Simulation summary

Sc5NiRh4 intermetallic (P4/mmm, no. 123); DFT (r2SCAN); Fermi-level density of states: 0.44 per eV per atom
scandium titanium telluride ScTiTe4 (P2/m, no. 10); r²SCAN+rVV10; ε_2 at 0.5 eV excluding the intraband (Drude) term: 21; ε_2 at 0.75 eV excluding the intraband (Drude) term: 11; ε_2 at 1 eV excluding the intraband (Drude) term: 11; ε_2 at 1.25 eV excluding the intraband (Drude) term: 17; ε_2 at 1.5 eV excluding the intraband (Drude) term: 15; ε_2 at 2 eV excluding the intraband (Drude) term: 9.6